First-principles data

r²SCAN+D4 run on La5GaSe4 (space group I4/m) finished: calculated band gap = 0.00 eV
rVV10 run on Mn₃PtS₈ (space group #166) finished: formation energy = -0.61 eV per atom
r2SCAN meta-GGA run on Li2HCl (space group R-3m) finished: volume = 13.0 Å³ per atom
HSEsol run on MnFe5Co6 (space group C2/m), Ni substituting for Co (next to 6 Fe and 2 Mn), 1 in 12 finished: density of states within about 0.4 eV of the Fermi level = 0.140 states/eV per atom, spin polarisation near the Fermi level = 71.12 %, net spin moment of the cell = 58.9 μB, largest spin moment on one atom = 3.668 μB
rev-vdW-DF2 run on Na₃AgAu₂C₆ (space group #12) finished: hole mass (harmonic mean over directions) = 0.907 m_e
DFT (PBEsol) run on ZrTiGe₄O₁₂ (space group #5), V_O⁰ (site 3 of 6), 36 atoms/cell finished: calculated widest gap near the Fermi level = 1.714 eV, calculated gap between filled and empty levels = 1.714 eV
DFT-LDA run on La₄Si₂Sb (space group #122), Ni_Si, site fraction 1/8 finished: density of states within about 0.4 eV of the Fermi level = 0.759 states/eV per atom
DFT (PBEsol) run on Mg₄BiSbP₂O₁₂ (space group #38) finished: formation energy = -2.41 eV per atom